Calculated properties

| formula | case | functional | Mayer bond order for the additional inter-reactant C-Si bond | sum of Hirshfeld atomic charges Σq over the fragment from reactant 1 [e] |
|---|---|---|---|---|
| reactant complex of the gas-phase reaction Mo(cyclo[CH2CHCHCHCHCHCH])(CO)2 + Si(CH3)(OSiH3)3 → Mo(cyclo[CH2CHCHCHCHCHCH])(Si(OSiH3)3)(CH3)(CO)2 | singlet; second reactant: a molecular model of a methyl; surface modeled: a low-k organosilicate | ωB97X-D3(BJ) | 0.13 | 0.24 |